With a mean-field microkinetic model on RPBE//rev-vdW-DF2 (worse than guessing on published processes), we obtain for thermal ALD of Ni2Al3 on Al-terminated Ni2Al3(10-11) from Ni(EtCp)2, then Al(CH3)2Cl, then H2 (doses: 10 Pa for 2 s then 100 Pa for 10 s then 100 Pa for 10 s, with 5 s purges) (remark: this model missed its lab check; the model has no sink for the precursor's carbon, so any that stays limits growth; the cycles deposit an excess of the co-reactant's metal, with solid C favoured; the co-reactant alone keeps depositing its own metal) a net growth per cycle (GPC) of Al at 300 °C of 3.1 atoms/nm² and a net growth per cycle (GPC) of Ni at 300 °C of 0.00 atoms/nm².

Calculations on Ni(CO)4/Al(CH3)3/H2 thermal ALD of NiAl (dosed in that order) on Al/Ni-terminated NiAl(110) (doses: 10 Pa for 2 s then 100 Pa for 10 s then 100 Pa for 10 s, with 5 s purges) with a mean-field microkinetic model on optB88-vdW//rev-vdW-DF2 (worse than guessing on published processes) (remark: this model missed its lab check; growth from the precursor alone may be false; the model has no sink for the precursor's carbon, so any that stays limits growth; unlimited, CVD-like growth from an endless supply of gas, off the film's composition, with solid C favoured) yield a net growth per cycle (GPC) of Al at 100 °C of 0.0058 atoms/nm², a net growth per cycle (GPC) of Ni at 100 °C of 19 atoms/nm², a net growth per cycle (GPC) of Ni at 200 °C of 8300 atoms/nm² and a net growth per cycle (GPC) of Ni at 300 °C of 170000 atoms/nm².

Calculations on thermal ALD of CoAl on Al/Co-terminated CoAl(110) from Co(iPr-amd)2, then AlH(CH3)2 (doses: 10 Pa for 2 s then 100 Pa for 10 s, with 5 s purges, iPr-amd: N,N'-diisopropylacetamidinate) with a mean-field microkinetic model on r2SCAN+rVV10//rev-vdW-DF2 (worse than guessing on published processes) (remark: this model missed its lab check; the precursor already loosens a ligand as it lands; the model has no sink for the precursor's carbon, so any that stays limits growth; the precursor may be bound too weakly, as this method favours another spin; the slab's lower magnetic state isn't used; the cycles deposit an excess of the co-reactant's metal, with solid C favoured; the co-reactant alone keeps depositing its own metal) yield a net growth per cycle (GPC) of Al at 300 °C of 20 atoms/nm².

With a mean-field microkinetic model on rev-vdW-DF2 (worse than guessing on published processes), we obtain for thermal ALD of RuAl on Al/Ru-terminated RuAl(110) from Ru(dmbd)(CO)3, then Al(CH3CH(CH2)CH3)3 (doses: 10 Pa for 2 s then 100 Pa for 10 s, with 5 s purges, dmbd: 2,3-dimethylbutadiene) (remark: this model missed its lab check; the model has no sink for the precursor's carbon, so any that stays limits growth; no growth of RuAl, with solid C favoured; that may be false, as this functional puts deposition too far uphill) a net growth per cycle (GPC) of Al at 200 °C of 0.00 atoms/nm², a net growth per cycle (GPC) of Ru at 200 °C of 0.00 atoms/nm², a net growth per cycle (GPC) of Al at 300 °C of 0.00 atoms/nm², a net growth per cycle (GPC) of Ru at 300 °C of 0.00 atoms/nm², a net growth per cycle (GPC) of Al at 400 °C of 0.00 atoms/nm² and a net growth per cycle (GPC) of Ru at 400 °C of 0.00 atoms/nm².

With a mean-field microkinetic model on r2SCAN+rVV10//rev-vdW-DF2 (worse than guessing on published processes), we obtain for thermal ALD of CuAl2 on Al/Cu-terminated θ-CuAl2(101) from [CuI]3, then AlH3(N(CH3)3) (doses: 10 Pa for 2 s then 100 Pa for 10 s, with 5 s purges) (remark: this model missed its lab check; growth may be false or begin too cold, as the functionals may put it too far downhill; growth from the precursor alone may be false; some by-products' volatility is assumed; saturation is unsure, as dense layers rebuild the surface; unlimited, CVD-like growth from an endless supply of gas, off the film's composition, with solid CuI favoured; the co-reactant alone keeps depositing its own metal) a net growth per cycle (GPC) of Al at 200 °C of 1.2e+06 atoms/nm² and a net growth per cycle (GPC) of Cu at 200 °C of 7400 atoms/nm².

Calculations on thermal ALD of CuAl on Al/Cu-terminated η2-CuAl(001) (axes b < c < a) from Cu(dmap)2, then Al(CH3)3 (doses: 10 Pa for 2 s then 100 Pa for 10 s, with 5 s purges, dmap: 1-dimethylamino-2-propoxide) with a mean-field microkinetic model on r2SCAN+rVV10//rev-vdW-DF2 (worse than guessing on published processes) (remark: this model missed its lab check; growth from the precursor alone may be false; the precursor already loosens a ligand as it lands; the model has no sink for the precursor's carbon, so any that stays limits growth; saturation is unsure, as dense layers rebuild the surface; self-limited growth, off the film's composition, with solid C favoured; the amount may depend on the film's assumed reach) yield a net growth per cycle (GPC) of Al at 200 °C of 0.43 atoms/nm² and a net growth per cycle (GPC) of Cu at 200 °C of 2.8 atoms/nm².

Calculations on thermal ALD of Al3Sc on Al/Sc-terminated Al3Sc(111) from Sc(N(CH3)2)3, then AlCl3, then H2 (doses: 10 Pa for 2 s then 100 Pa for 10 s then 100 Pa for 10 s, with 5 s purges) with a mean-field microkinetic model on rev-vdW-DF2 (worse than guessing on published processes) (remark: this model missed its lab check; growth from the precursor alone may be false; the model has no sink for the precursor's carbon, so any that stays limits growth; saturation is unsure, as dense layers rebuild the surface; no growth of Al3Sc, with solid C favoured; that may be false, as this functional puts deposition too far uphill; not yet steady) yield a net growth per cycle (GPC) of Al at 200 °C of -0.028 atoms/nm² and a net growth per cycle (GPC) of Sc at 200 °C of -0.0093 atoms/nm².

With a mean-field microkinetic model on RPBE//rev-vdW-DF2 (worse than guessing on published processes), we obtain for thermal ALD of Al3Ti on Al-terminated Al3Ti(110) from Ti(CH3)2Cp2, then Al(N(CH3)2)3, then H2 (doses: 10 Pa for 2 s then 100 Pa for 10 s then 100 Pa for 10 s, with 5 s purges) (remark: this model missed its lab check; the model has no sink for the precursor's carbon, so any that stays limits growth; saturation is unsure, as dense layers rebuild the surface; no growth of Al3Ti, with solid TiC favoured; that may be false, as this functional puts deposition too far uphill) a net growth per cycle (GPC) of Al at 300 °C of 0.00 atoms/nm² and a net growth per cycle (GPC) of Ti at 300 °C of 0.00 atoms/nm².